Simulation summary

PBEsol run on Cu₂SrO₂ (#141), -2% (100) biaxial strain finished: hole effective mass (harmonic mean over directions) = 0.648 m_e, strain energy = 7.212 meV atom⁻¹, mean in-plane stress (negative in compression) = -4.010 GPa